We ran r2SCAN+rVV10 with HSE06 band edges on the As₂O₅ (101)/AgAlS₂ (110) heterojunction and found that its E_v(As₂O₅) - E_v(AgAlS₂) is -2.64 eV and its E_c(As₂O₅) - E_c(AgAlS₂) is -2.04 eV. When P63/mmc LiO(11-20) on F-43m TmNiSb(110) is calculated with r2SCAN+rVV10 with HSE06 band edges (remark: 4f levels left out), the E_v(LiO) - E_v(TmNiSb) is -3.32 eV and the E_c(LiO) - E_c(TmNiSb) is 0.66 eV. We ran r2SCAN+rVV10 with HSE06 band edges on the ferroelectric orthorhombic ZrO₂ (100)/tetragonal HfO₂ (001) heterojunction and found that its E_v(ZrO₂) - E_v(HfO₂) is 0.11 eV and its E_c(ZrO₂) - E_c(HfO₂) is -0.70 eV. When the Sr₂Ta₂O₇ (010)/tetragonal BaTiO₃ (110) heterojunction is calculated with r2SCAN+rVV10 with HSE06 band edges, the E_v(Sr₂Ta₂O₇) - E_v(BaTiO₃) is -0.97 eV and the E_c(Sr₂Ta₂O₇) - E_c(BaTiO₃) is 0.10 eV. We ran hybrid DFT (HSE06) on the AlInP₂ (112) [zincblende (110)]/InGaAs₂ (100) [zincblende (110)] heterojunction, fit 4 (remark: not checked against measurements) and found that its E_v(AlInP₂) - E_v(InGaAs₂) is -0.82 eV and its E_c(AlInP₂) - E_c(InGaAs₂) is 0.78 eV. When the SrGd₂O₄ (100)/Y₂SiO₅ (101̄) heterojunction is calculated with r2SCAN+rVV10 with HSE06 band edges (remark: 4f levels left out), the E_v(SrGd₂O₄) - E_v(Y₂SiO₅) is 1.59 eV and the E_c(SrGd₂O₄) - E_c(Y₂SiO₅) is 0.12 eV. We ran hybrid DFT (HSE06) on the CdSnAs₂ (101)/AgInSe₂ (101) heterojunction, fit 2 (remark: this method missed its lab check) and found that its E_v(CdSnAs₂) - E_v(AgInSe₂) is 1.01 eV and its E_c(CdSnAs₂) - E_c(AgInSe₂) is 0.30 eV. When F-43m AlSb(110) on P63mc BeO(11-20) is calculated with r2SCAN+rVV10 with HSE06 band edges, the E_v(AlSb) - E_v(BeO) is 4.24 eV and the E_c(AlSb) - E_c(BeO) is -3.81 eV.